Simulation summary

1. chalcopyrite ZnSiP₂ (I4̄2d, tetragonal): mBJ me* 0.38 mₑ [experiment: electron mass = 0.4 m_e (single crystal)]
2. Ti₂Co₃Ni₂Al₃ (P4mm, tetragonal): PBEsol mass density 6.526 g/cm3, average nearest-neighbour interatomic distance 2.483 Å, minimum first-shell distance around Ni 2.471 Å
3. Li₂CdTe₂ (P2₁/m, monoclinic), at a pressure of 1.5 GPa: HSE06 calculated direct gap Eg,dir 1.628 eV
4. Co₃Pd (Pmmn, orthorhombic): HSEsol calculated energy band gap 0.00 eV
5. ordered CuTe₀.₂₅Se₀.₂₅S₁.₅ (P1, triclinic): LDA directionally averaged hole effective mass (harmonic mean) 2.599 mₑ
6. Ni₃CoPt₄ (C2/m, monoclinic): PBEsol volume 12.9 Å^3/atom
7. Hf₃In₂ (R3̄m, rhombohedral): PBEsol E_form -0.13 eV per atom
8. FePt₂Zn (P4/mmm, tetragonal), +1.2% (001) biaxial strain: SOGGA density of states within about 0.2 eV of the Fermi energy 0.457 states/eV per atom, Fermi-surface average of vF 5.597 10⁵ m/s, spin polarization near EF -39.17 %, max. atomic spin moment ms 2.981 Bohr magnetons, μ_orb of the most magnetic element 0.062 Bohr magnetons, E_strained − E_unstrained 3.191 meV/atom
9. ZrCu4Mg (F-43m): HSE12 calculated energy band gap 0.00 eV
10. ZrCrSb (Pnma, orthorhombic), uniaxial [010] strain of +0.8%: r2SCAN magnetization M 0.00 μB/atom
11. VWZn (P3m1), +2% biaxial strain in the (11-20) plane, other dimensions held: PBEsol density of states within about 0.2 eV of the Fermi energy 0.818 states/eV per atom, Fermi-surface average of vF 2.870 10⁵ m/s, E_strained − E_unstrained 16.52 meV/atom, mean in-plane stress σ∥ (positive = tensile) 8.916 GPa
12. CTe₂ (Cmce, orthorhombic): r²SCAN+D3(BJ) calculated energy band gap 0.66 eV
13. C₄H₁₂Br₄FeP (F4̄3m, cubic), under biaxial strain of +2% in the (001) plane, other dimensions fixed: LDA magnetization M 0.23 μB/atom
14. SeO3 (Cmcm), at 4 GPa: HSE06+D3 d_max from Se to its first coordination shell 1.596 Å, volume change -24.55 %
15. GaIn3P2Sb2 (Pm): rev-vdW-DF2 calculated energy band gap 0.00 eV
16. W₃Nb₃Pt₂ (Pmm2, orthorhombic): HSE06 (remark: without LO-TO splitting) maximum zone-center phonon frequency (no LO-TO splitting) 324 cm⁻¹